First-principles data

Within r2SCANh, BaTa4O11 in P6322 is found to have an atomic volume of 13 Å³/atom.